DFT results

a learned potential, in random cells that it relaxed and DFT didn't predicts that Tl2SnTe2 (Cm) (pair: Sn Tl) has an ordering energy from a machine-learning potential, with cells relaxed by the potential rather than by DFT of 20 meV/atom. GGA-PBE predicts that Gd2AuAl6Si4 (R-3m) has a calculated density of 5.01 g/cm^3, an E_compound − E_competing phases of 0 meV/atom, an atomization energy per atom of 4.19 eV per atom and a DOS at the Fermi level of 0.33 per eV per atom. HSE06+D3 gives Cu2BI5 (C2) a calculated min. direct gap of 3.38 eV, a calculated density of 5.56 g/cm^3 and an E_compound − E_competing phases of 34 meV/atom. r²SCAN gives YCoIn5 (P4/mmm) a net spin moment of 0.00 μB/atom. GGA-PBE gives Rh4Pt2Al7 (R-3m) a formation energy of -1.04 eV per atom. r2SCAN+rVV10 gives NaZnPSe4 (I-4) a formation energy of -0.56 eV per atom. r2SCAN+U predicts that Ca5Mn4O10 (P-1) has a calculated density of 3.91 g/cm^3. HSE predicts that trisodium orthovanadate (Pmn21) has a calculated min. direct gap of 5.82 eV. r2SCAN+U gives LiCoCrO3(PO4) (P1) a calculated density of 2.90 g/cm^3. r²SCAN gives NaCoSi2O6 (P43212) a maximum local magnetic moment of 2.83 Bohr magnetons, a magnetisation μ0M of 0.00 T and an energetic preference for ferromagnetism over the lowest-lying alternative ordering of -7 meV per magnetic atom. r2SCAN+U predicts that SrFe2O4 (P6322) has a formation energy of -2.08 eV per atom. GGA-PBE gives TiAl9 (Cmmm) a calculated density of 2.97 g/cm^3, an E_compound − E_competing phases of 21 meV/atom, an atomization energy per atom of 3.76 eV per atom and a DOS at the Fermi level of 0.43 per eV per atom. r2SCAN+rVV10 predicts that Cs2TeCl4F2 (I4/mmm) has a calculated density of 3.66 g/cm^3, an E_compound − E_competing phases of 66 meV/atom and an atomization energy per atom of 3.16 eV per atom. G0W0@r2SCAN predicts that K2Li4S3 (I4/mmm) has a calculated Eg,dir − Eg (G0W0, no excitonic effects) of 0.03 eV. r2SCAN+rVV10 gives CsMn4As3 (P4/mmm) a net spin moment of 0.00 μB/atom. r²SCAN predicts that EuZnH4 (P21/m) has a net spin moment of 1.17 μB/atom.